Calculated properties

Calculations on TlYSe₂ (#227) with HSE06+D3 yield an enthalpy of formation of -1.55 eV per atom. With DFT-r2SCAN, we obtain for KIn3Ta3WO12 (R-3m) an enthalpy of formation of -2.40 eV per atom. With rev-vdW-DF2, we obtain for hexagonal close-packed Xe an enthalpy of formation of -0.16 eV per atom. With DFT-r2SCAN, we obtain for Mg2CdS3 (I4/mmm) an enthalpy of formation of -1.34 eV per atom. Calculations on TeSe₂O₆ (#14) with DFT-HSE06 yield an enthalpy of formation of -0.68 eV per atom. With DFT-r2SCAN, we obtain for NiPt₂Zn (#123) an enthalpy of formation of -0.36 eV per atom. With DFT-r2SCAN, we obtain for Cs₂BaSc₉Hf₆N₁₈ (#162) an enthalpy of formation of -1.84 eV per atom. With DFT-r2SCAN, we obtain for GaAl₅O₉ (#147) an enthalpy of formation of -3.10 eV per atom. Calculations on CaTh₂N₃ (#164) with r2SCAN+rVV10 yield an enthalpy of formation of -1.71 eV per atom. With HSE06+D3, we obtain for BiAu₄Sb₄P₇F₄₈ (#1) an enthalpy of formation of -2.27 eV per atom. With HSE06+D3, we obtain for Cs₂LiGaAs₂ (#72) an enthalpy of formation of -0.71 eV per atom. With DFT-r2SCAN, we obtain for Sr₂CdTeO₆ (#14) an enthalpy of formation of -2.17 eV per atom. With r2SCAN+rVV10, we obtain for WSeS (#164) an enthalpy of formation of -0.75 eV per atom. Calculations on SrY₃Si₄ (#59) with DFT-r2SCAN yield an enthalpy of formation of -0.79 eV per atom. With r2SCAN+rVV10, we obtain for AlTe (#164) an enthalpy of formation of -0.43 eV per atom. Calculations on Zn₃AlAsS₃ (#31) with DFT-r2SCAN yield an enthalpy of formation of -0.87 eV per atom.